Simulation summary

surface-bound HCHO on silicon-terminated CoSi2(111)
functional: detailed balance with unit sticking on r²SCAN+rVV10//rev-vdW-DF2
remark: the same calculation in rev-vdW-DF2 missed its lab check on binding energies
log10 of the rate constant for desorption in s⁻¹ at 200 °C: 2.6
log10 of the rate constant for desorption in s⁻¹ at 300 °C: 5.1
log10 of the rate constant for desorption in s⁻¹ at 400 °C: 6.9